At the r²SCAN+D4 level, a (10-11)-oriented CuNF surface (space group R-3m, no. 166) shows a surface formation energy of 0.2 J m-2.
According to r²SCAN+rVV10, a (10-13)-oriented LaAuSb surface (space group P6$_{3}$/mmc, no. 194) has a surface formation energy of 1.0 J m-2.
At the DFT (r2SCAN) level, the (110) surface of SrRh2B2 (space group Fddd) shows a surface formation energy of 1.4 J m-2.
According to r²SCAN+rVV10, a (10-13)-oriented SrCuSb surface (space group P6$_{3}$/mmc, no. 194) has a surface formation energy of 1.0 J m-2.
At the DFT (r2SCAN) level, Rh2TbSi2(116) (space group I4/mmm) shows a surface formation energy of 1.8 J m-2.
At the DFT (r2SCAN) level, a (012)-oriented orthorhombic perovskite strontium stannate surface (space group Pnma, no. 62) shows a surface formation energy of 1.5 J m-2.
According to DFT (r2SCAN), the (11-20) surface of LaCuZnAs2 (space group P3m1) has a surface formation energy of 0.8 J m-2.
At the DFT (r2SCAN) level, a (310)-oriented La$_{2}$MgPd$_{2}$ surface (space group P4/mbm, no. 127) shows a surface formation energy of 1.0 J m-2.
According to DFT (r2SCAN), a (112)-oriented ditantalum boride surface (space group I4/mcm, no. 140) has a surface formation energy of 3.4 J m-2.
At the r²SCAN+rVV10 level, a (001)-oriented BaNiRuP$_{2}$ surface (space group P4/nmm, no. 129) (alternate slab termination, spin-restricted) shows a surface formation energy of 1.2 J m-2.
According to r²SCAN+rVV10, the (0001) surface of CsHf3Bi2Sb3 (space group P63/mmc) has a surface formation energy of 0.2 J m-2.
At the DFT (PBE) level, the (110) surface of V9Pt (space group P4/m) shows a surface formation energy of 2.6 J m-2.
According to DFT (PBE), a (110)-oriented SrLaIr surface (space group F-43m, no. 216) has a surface formation energy of 0.6 J m-2.
At the r²SCAN+rVV10 level, the (100) surface of half-Heusler ZrPdPb (space group F-43m) shows a surface formation energy of 1.7 J m-2.
According to DFT (PBE), a (311)-oriented Sc$_{3}$Re surface (space group Fm-3m, no. 225) has a surface formation energy of 0.8 J m-2.
According to DFT (PBE), the (112) surface of BaAg2Si2 (space group I4/mmm) has a surface formation energy of 0.6 J m-2.
At the DFT (r2SCAN) level, a (331)-oriented rock-salt indium monoselenide surface (space group Fm-3m, no. 225) shows a surface formation energy of 0.1 J m-2.
According to r²SCAN+rVV10, the (0001) surface of SrCd2I6 (space group P-31m) has a surface formation energy of 0.1 J m-2.
According to r²SCAN+rVV10, a (110)-oriented K$_{2}$PtPb surface (space group Cmcm, no. 63) (remark: perhaps lowered by a distortion) has a surface formation energy of 0.2 J m-2.
According to DFT (r2SCAN), the (001) surface of HfTeSe (space group Pnma) has a surface formation energy of 0.0 J m-2.
At the DFT (PBE) level, a (100)-oriented Y$_{3}$Sn surface (space group Pm-3m, no. 221) shows a surface formation energy of 0.9 J m-2.
At the DFT (r2SCAN) level, a (20-21)-oriented ThAuSi surface (space group P-6m2, no. 187) shows a surface formation energy of 1.5 J m-2.
According to DFT (PBE), the (100) surface of Ba2Ir (space group P42/mnm) has a surface formation energy of 0.4 J m-2.
At the r²SCAN+rVV10 level, a (100)-oriented LuNiC$_{2}$ surface (space group Amm2, no. 38) (non-spin-polarized) shows a surface formation energy of 2.2 J m-2.